| crystal | case | functional | remark | result |
|---|---|---|---|---|
| (10-14) facet of MgCl2 | top Mg atom (originally bonded to 5 Cl) carrying 1 acnac (the surface has 1 Cl fewer; acnac = 4-iminopent-2-en-2-olate), 1.56 nm^2 surface supercell | r²SCAN+rVV10 | - | Bader charge on Mg 1.75 e; total Bader charge on the ligands -0.87 e; outward displacement of the Mg atom 0.10 Å; bond length from the Mg atom to its nearest bonded surface atom 2.42 Å; number of remaining Mg–surface bonds 4 |
| clean GaN(000-1)-2×2 with Ga adatoms | neutral Mg atom on Ga's site, 1.05 nm² cell | r²SCAN+rVV10 | the polar slab has an unscreened field | Bader charge of the Mg atom (in an adatom's place) 1.67 e; Bader charge of the Mg atom (in the second atomic layer) 1.72 e; Bader charge of the Mg atom (in the fourth atomic layer) 1.69 e; Bader charge of the Mg atom (in the sixth atomic layer) 1.70 e |